First-principles data

Crystal; Symmetry; Theory; Calculated smallest direct gap [eV]; Calculated fundamental gap including spin–orbit effects [eV]; Calculated lowest direct bandgap including spin-orbit interaction [eV]
Na6Po2O; P-3m1; hybrid DFT (HSE06); 1.60; 0.94; 0.94